## Co1 O4 Sr1 Y1 [Cmmm, #65], Amm2 order with 67% unlike pairs
DFT-PBEsol results
E − E(I4mm ordering): 16.86 meV/atom

## Ba1 O6 Sr1 Ti2 [P4/mmm, #123], P4/mmm order with 67% unlike pairs
PET-OMat-S (machine-learned potential) results
remark: doubtful: the cells may differ in a second way, such as a distortion that only some of them made, so their differences needn't come from the stated change
E − E(I4mm ordering): 2.376 meV/atom

## O6 Pb2 Sn1 Zr1 [P4mm, #99], P4mm order with 67% unlike pairs
DFT-PBE results
E − E(I4mm ordering): 7.599 meV/atom

## Bi3 In4 Sb1 [P4mm, #99]
PET-OMAD-S (machine-learned potential) results
E − E(I4mm ordering): -0.246 meV/atom

## Pb2HfSnO6 [P4mm], P4mm order with 67% unlike pairs
MACE-MPA-0 (machine-learned potential) results
E − E(I4mm ordering): 5.010 meV/atom

## O6 Pb2 Ti1 Zr1 [P4mm, #99], P4mm order with 67% unlike pairs
r2SCAN+rVV10 results
E − E(I4mm ordering): -8.034 meV/atom

## In2 N5 Sc2 Y1 [I4/mmm, #139]
r2SCAN+rVV10 results
remark: doubtful: it includes the strain energy of another functional's geometry
E − E(I4mm ordering): -7.980 meV/atom

## Cu2 Ge2 Hf1 Ti1 [Cmmm, #65]
revPBE results
remark: doubtful: it includes the strain energy of another functional's geometry
E − E(I4mm ordering): 0.583 meV/atom